With r2SCAN+rVV10, we obtain for one V atom on defect-free freestanding single-layer 1T-SnS₂ (remark: this method missed its lab check; may not be converged; a lower state that displaces an atom of the sheet isn't counted) an adsorption energy at the most stable site, relative to the isolated atom (positive = bound) of 4.51 eV and an adsorption energy at the most stable site relative to bulk V, negative if more stable than the bulk of 0.40 eV.